First-principles data

formula  system  theory  remark  share of O in the valence band edge  share of Ti in the conduction band edge
rutile TiO2  (111) film strained 50% of the way to the lattice of RuO2, space group C2/m  r2SCAN+rVV10  not checked against measurements; its symmetry isn't settled  0.98  0.97
Ruddlesden-Popper Sr3Ti2O7 with 1 Al for Ti and 1 Nb for Ti in 2 formula units  lowest arrangement found, stress-free, space group Amm2  r2SCAN+rVV10  not checked against measurements  0.97  0.95